* gaseous trimethoxy(methyl)silane (SiMe(OMe)3), Si atom (bonded to 3 O and C), isolated molecule: r2SCAN+rVV10 shortest Si–O bond 1.63 angstrom, largest bond length d(Si–O) 1.64 angstrom, d_Si-C 1.85 angstrom
* (-111) face of β-ZrF4, reaction ZrBr2* + 2 F* → Zr vacancy + ZrF2Br2(g) at a top Zr atom (originally bonded to 6 F), 1.80 nm² cell: r2SCAN+rVV10 (remark: not checked against measurements; a state may be metastable) energy cost of releasing the etch product from the surface into the gas phase 2.27 eV
* monoclinic hafnium oxide (P2_1/c, No. 14), interstitial Cr (Cr_{i}): r2SCAN with HSE06 band edges (remark: a lower state may be missing; a charge may not be stable) lower limit of the stable charge states -2 e
* intermediate in the aqueous oxidation of the Si-Ge bond of SiH(SiH3)2-GeH3 (a cluster model of SiGe) by H2O2, 3 further explicit waters, etchant at 1 mol/L, multistep oxidation; at this point: adduct: B3LYP-D4/C-PCM d(Si–Ge) for the bond to the leaving group 2.559 angstrom, new Si–O bond length 1.950 angstrom, ∠(new bond, bond to LG) 175 °